At the DFT (r2SCAN) level, an O atom (bonded to 3 In; to 3 In and 1 Zn without the defect; 2.62 Å from the defect) at an O vacancy holding one H (charge +1; as H on metal; the missing O was bonded to 1 In and 2 Zn; nearest metals Zn at 1.8 Å, Zn at 1.9 Å, In at 2.4 Å, In at 3.4 Å and Zn at 3.5 Å) in a-In-Zn-O (cation ratio In:Zn = 1:1) (remark: such values missed their lab check; a learned potential made the glass) shows a ¹⁷O C_Q of 5.94 MHz and an electric-field-gradient (EFG) asymmetry η of 0.43.
At the HSE06 on r2SCAN+rVV10 geometries level, Sb-doped wurtzite AlN with Sb on 4.17% of cation sites (stress-free, one quasi-random Al46Sb2N48 cell) (remark: this method missed its lab check) shows a calculated electronic band gap (counting any defect levels) of 2.97 eV.